| crystal | space group | system | theory | remark | result |
|---|---|---|---|---|---|
| La5V3O7S6 | #59 | (001) surface, outermost layer S, subsurface 2 La | r²SCAN | - | S surface-atom displacement along the outward normal, referenced to the slab center 0.08 angstrom |
| Zr5CuBi3 | P63/mcm | (0001) surface, ending in half a plane of Zr2Cu over Zr3Bi3 | r²SCAN | - | isotropic surface stress f (tensile positive) 1.8 N/m |
| Pt2Si2.25Sn0.75 | #194 | configurationally random alloy | r²SCAN | The cell didn't keep the structure that is given, since its atoms lie 0.34 Å (rms) from their sites, so its values are those of a distorted form | formation energy per atom -0.48 eV/atom |
| Sc2V3O8 | #2 | (01-1) surface, outermost layer O, subsurface O and ScV | r²SCAN+U | - | E − E_VBM of occupied surface states 0.47 eV; isotropic surface stress f (tensile positive) 1.8 N/m |
| Cu2MgO4 | #88 | C_O center, chemical potentials set by the host's decomposition products | r²SCAN with HSE06 band edges | further charges may be stable | ΔHf (EF = E_VBM + Eg/2) 7.41 eV |
| ordered Hg0.25Cd0.75Cl2 | #166 | v_Cd center | r²SCAN+rVV10 with HSE06 band edges | - | no-phonon line energy for electron trapping by the defect in charge state -1 1.88 eV; reorganization energy for electron capture by the q = -1 defect 1.68 eV; ⟨ħω⟩ (e⁻ capture, initial q = -1) 23 meV; lower bound on the Huang–Rhys factor S for electron capture in charge state -1 71.6; classical nonradiative multiphonon (NMP) barrier for electron capture in charge state -1 0.01 eV |
| GaMoO4 | #109 | (310) surface, outermost layer 2 O, subsurface GaMo, from the bulk band edges | r²SCAN+U | - | E_vac − E_VBM 6.84 eV |
| brucite-type nickel hydroxide | - | (10-10) surface, outermost layer OH, subsurface Ni | r²SCAN+U+rVV10 | - | E − E_VBM of occupied surface states 0.14 eV; empty surface state depth below EC 0.80 eV; isotropic surface stress f (tensile positive) 1.0 N/m |
| BeZnSn2As4 | I-42m | (110) surface, ending in half a plane of As over BeZnAs2, from the bulk band edges | HSE | - | E_vac − E_VBM 5.35 eV |
| zinc-blende ZnTe | - | Al_Zn–v_Te center | HSE | Al_Zn–v_Te can rearrange into a lower defect; shallow levels aren't counted | highest stable charge state 3 e |
| Rb2LiDyBr6 | #225 | (100) surface, outermost layer half a plane of Rb2Br2, subsurface LiDyBr4, from the bulk band edges | HSE | 4f levels left out | E_vac − E_VBM 6.66 eV |
| K2SeBr6 | P4/mnc | (100) surface, ending in half a plane of Br over half a plane of Br and K2SeBr2 | r²SCAN+rVV10 | - | surface energy 0.19 J/m² |
| V2Te3 | #12 | (20-1) surface, outermost layer Te, subsurface Te and Te, from the bulk band edges | r²SCAN+rVV10 | - | E_vac − E_VBM 5.01 eV |
| ThNiSn | F-43m | (110) surface, ending in ThNiSn over ThNiSn, from the bulk band edges | r²SCAN | - | electron affinity χ 3.32 eV |
| DyFeC2 | #38 | silicon dissolved at low concentration | r²SCAN | it replaces Fe; with a chemical potential of 0.0 eV for the replaced atom | ΔH_sol (elemental solute reference) 0.98 eV |
| Al2MoO6 | #136 | F_O center, Wyckoff position 4f (0.3, 0.3, 0), growth conditions most favorable for the defect | r²SCAN with HSE06 band edges | further charges may be stable; Its formation energy is below zero at every Fermi level, so either the crystal takes up this defect in bulk, or a competing phase that would limit it isn't listed | ΔHf (EF = E_VBM + Eg/2) -0.93 eV |